{"compound": "Y2CS", "space_group": "No. 166", "method": "DFT (LDA)", "calculated E_g [eV]": 0.00}
{"compound": "SnGeCSi5", "space_group": "P222", "method": "hybrid DFT (HSE06)", "calculated E_g [eV]": 0.00}
{"compound": "MoCo4Al5", "space_group": "No. 123", "system": "+2.4% biaxial strain in the (001) plane", "method": "hybrid DFT (HSE06)", "calculated E_g [eV]": 0.00}
{"compound": "TaPd7", "space_group": "No. 12", "method": "r2SCAN-L", "calculated E_g [eV]": 0.00}
{"compound": "C22H12S4", "space_group": "No. 2", "system": "at 4 GPa", "method": "HSE06+D3", "calculated E_g [eV]": 2.04}
{"compound": "HgCdSSe", "space_group": "No. 8", "method": "HSE12s", "calculated E_g [eV]": 1.01}
{"compound": "Pd2TeSeS2", "space_group": "P1", "system": "-0.5% biaxial strain in the (001) plane", "method": "hybrid DFT (HSE06)", "calculated E_g [eV]": 1.28}
{"compound": "KTlCl4", "space_group": "I41/a", "system": "+1.5% biaxial strain in the (100) plane", "method": "HSE12", "calculated E_g [eV]": 4.25}
{"compound": "CaPdIn6", "space_group": "P4/mmm", "method": "hybrid DFT (HSE06)", "calculated E_g [eV]": 0.00}
{"compound": "HBr", "space_group": "No. 194", "method": "rev-vdW-DF2", "calculated E_g [eV]": 0.99}
{"compound": "MgCd3Zn2S6", "space_group": "P3m1", "method": "revM06", "calculated E_g [eV]": 3.93}
{"compound": "In2B2PAs3", "space_group": "No. 8", "system": "-1.5% biaxial strain in the (010) plane", "method": "hybrid DFT (HSE06)", "calculated E_g [eV]": 0.44}
{"compound": "Au3Cd", "space_group": "No. 139", "method": "DFT (PBEsol)", "calculated E_g [eV]": 0.00}
{"compound": "LaCuPb", "space_group": "No. 186", "system": "+1.5% biaxial strain in the (10-10) plane", "method": "vdW-DF2", "calculated E_g [eV]": 0.00}
{"compound": "CO2-III", "space_group": "No. 64", "system": "at 6 GPa", "method": "TASK", "calculated E_g [eV]": 8.11}
{"compound": "Fe3GeO4", "space_group": "No. 121", "system": "on the lattice of Cu3GeO4", "method": "HSEsol", "calculated E_g [eV]": 0.00}